Calculations on Cu3NiRu in I4mm (-2.4% biaxial strain in the (110) plane, other dimensions held) with LAK yield a N(E) within ~0.2 eV of E_F of 0.869 states/eV per atom.